First-principles data

HSE06-D3(BJ)//r²SCAN+rVV10 with a CCSD(T) cluster correction predicts that the etch step (*Si)3Si• + CF4(g) → (*Si)3SiF + CF3(g) (the dangling bond taking F from CF4) on Si(111), with one F on each top Si atom (1.15 nm² cell) (remark: not checked against measurements) has an initial-state adsorption energy E_ads (negative values indicate binding) of -0.11 eV, a ΔE (separated reactants → separated products) of -0.11 eV, an energy of the adsorbed product state with respect to the separated reactants of -0.22 eV and an E_des of the gaseous product of 0.11 eV. ωB97M-V//r²SCAN+rVV10 predicts that the reaction O-H* + Mo(NtBu)2(NMe2)2 → O-Mo(NtBu)(NHtBu)(NMe2)2* (addition across a double bond) on SiO2(101) surface (α-cristobalite) bearing 4.9 OH/nm² as single silanols (1.63 nm² cell) (remark: not checked against measurements) has a binding energy before reaction (negative if bound) of -1.15 eV, an energy of reaction, from isolated reactants to product of -1.27 eV and a reaction energy at the most stable site found, from separated reactants to product of -1.53 eV.